First-principles data

Crystal & Space group & Functional & Calculated E$_g$^dir − E$_g$ (TASK) [eV] \\
\hline
AgAsO2 & Pbca & TASK & 0.02 \\